Compound & Space group & System & Functional & Substitution energy [eV] \\
\hline
ordered Zr0.5Ti0.5N & R-3m, no. 166 & Hf(Ti), 1 of 7 replaced & PET-OMat-S (machine-learned potential) & -0.29 \\